Calculated properties

α-quartz SiO2(10-10) with 7.6 vicinal silanols per nm², reaction O-H* + SiMe3(NMe2) → O-SiMe3* + HNMe2 (first ligand exchange), lateral cell area of 1.31 nm² / r2SCAN+rVV10 (remark: this method missed its lab check on barriers; a barrierless path may exist; a higher saddle may lie on the way; a lower path may exist; other bonds change too; the saddle covers only a later part of the step) / reverse barrier (from the adsorbed products): 1.71 eV / overall barrier (largest rise from any state to a later one, desorption included): 1.03 eV
near-interface Si dangling bond with three O back-bonds at SiO2/Si(001), 3.1 Å into the amorphous SiO2 from interface 1, total charge 0, reaction: Si• + H2 → Si-H + H / DFT (r2SCAN) (remark: one path at one site in one model; an end point may not be fully relaxed; the products have a lower arrangement; the same calculation in HSE06 missed its lab check) / reverse barrier: 0.11 eV / reaction energy (final less initial state): 0.35 eV